Calculated properties

r2SCAN gives a substitutional Cd impurity at the Ga site (CdGa) (16-fold site) in Ga3Y7N2 (No. 10) (1 out of 6) a lattice parameter along the a axis of 4.764 Å, a lattice parameter b of 4.635 Å, a unit-cell parameter c of 12.17 Å, an average distance from the dopant site to its 16 nearest neighbors of 3.549 Å and an atomic volume change ΔΩ/Ω0 of 0.298 %.
HISS gives the RuCs4O4(010) surface (No. 12) (film 9.9 angstroms in thickness) a calculated band gap of 2.3 eV.
r2SCAN gives the RuTa2(110) surface (No. 123) (film 9.0 angstroms in thickness) a density of states N(E) averaged over approximately EF ± 0.2 eV of 0.879 states/eV per atom.
r2SCAN gives a neutral Cs-site vacancy (VCs) (site 1 of 2) in Cs3As2Cl9 (No. 164) (calculated in a cell of 28 atoms) an average displacement of first-nearest-neighbor atoms away from the defect site of -0.029 Å and a maximum host-atom displacement Δr_max of 0.128 Å.